We ran harmonic transition-state theory on rev-vdW-DF2 on the reaction CH2NC(CH3)NC* → CHNC(CH3)NC* + H* on Ru(10-15) (remark: this method missed its lab check on barriers) and found that its base-10 logarithm of the forward reaction rate constant in s⁻¹ at 200 °C is 8.3, its base-10 logarithm of the forward reaction rate constant in s⁻¹ at 300 °C is 9.2, its base-10 logarithm of the forward reaction rate constant in s⁻¹ at 400 °C is 9.9 and its log10 of the reverse rate constant in s⁻¹ at 300 °C, per site at unit coverages is 6.7.
We ran harmonic transition-state theory on rev-vdW-DF2 on the bond scission of adsorbed N(CH<sub>3</sub>)<sub>2</sub> that gives CH<sub>3</sub>NCH<sub>2</sub>* and H* on molybdenum (110) (remark: this method missed its lab check on barriers) and found that its base-10 logarithm of the forward reaction rate constant in s⁻¹ at 200 °C is 7.1, its base-10 logarithm of the forward reaction rate constant in s⁻¹ at 300 °C is 8.1, its base-10 logarithm of the forward reaction rate constant in s⁻¹ at 400 °C is 8.8 and its log10 of the reverse rate constant in s⁻¹ at 300 °C, per site at unit coverages is 0.2.